DFT results

Ti2GaC [R-3m], (11-20) surface, 7.6 Å film by hybrid DFT (HSE06) → density of states within about 0.2 eV of the Fermi level 0.419 states/eV per atom
trigonal Ag1 Bi2 Pt1 [P-3m1] by WC → density of states within about 0.2 eV of the Fermi level 0.364 states/eV per atom, mean Fermi velocity 7.464 10⁵ m/s
tetragonal Ni2 Sn1 U2 [P4/mbm] by DFT-LDA → density of states within about 0.2 eV of the Fermi level 1.885 states/eV per atom, spin polarisation near the Fermi level 44.17 %, largest spin moment on one atom 0.618 μB
Hf4C2AsS [P-6m2] by DFT (PBEsol) → density of states within about 0.2 eV of the Fermi level 0.330 states/eV per atom, shear modulus (Hill average) 123.2 GPa, Young's modulus (Hill average) 302.4 GPa, elastic constant C11 311.3 GPa, elastic constant C12 98.80 GPa, elastic constant C13 128.8 GPa